DFT results

BuPO3H2 adsorbed on amorphous SiO2 with 4.1 OH per nm², coverage 0.69 per nm², intact | ωB97M-V//r²SCAN+rVV10 (remark: the same calculation in r2SCAN+rVV10 missed its lab check; one small patch, and a learned potential made the glass; the surface is metastable, as it has a lower form) | E_ads (negative for stable adsorption): -1.61 eV